Computed values

initially bare Si(100), with buckled dimers (p(2×2)), then modified (added HF: 6.8 per nm²), recoil ejection of F from the surface, kick along the outward normal to the F atom, which has 1 F-Si bond to the surface and is outermost, 1.18 nm² cell at 0 K, one trajectory after a recoil of 8.629 eV by r²SCAN molecular dynamics -> peak retarding force on the recoiling fluorine atom 4.42 eV/Å, F rise at F$_{max}$ 0.54 Å, polar angle of the outgoing velocity as the F comes free 34 °, parallel kinetic energy E$_{∥}$ of F on clearing the surface 0.28 eV, instantaneous kinetic energy of the substrate atoms as the F breaks clear 0.54 eV, max. displacement in the slab as the F gets clear 1.15 Å
TiN (100) (bare starting surface, added fluorine coverage 5.6 nm⁻²), recoil ejection of F from the surface, individual trajectory of fluorine recoiling perpendicularly outward from the very top of the slab, initial kinetic energy 6.625 eV, 1 F–Ti bond to the surface, 0 K, 0.71 nm² cell by r²SCAN molecular dynamics (remark: the fragment may still share charge with the slab where its flight was stopped) -> peak retarding force on the recoiling fluorine atom 3.60 eV/Å, F rise at F$_{max}$ 0.53 Å, polar angle of the outgoing velocity as the F comes free 0 °, parallel kinetic energy E$_{∥}$ of F on clearing the surface 0.00 eV, instantaneous kinetic energy of the substrate atoms as the F breaks clear 0.19 eV, max. displacement in the slab as the F gets clear 0.13 Å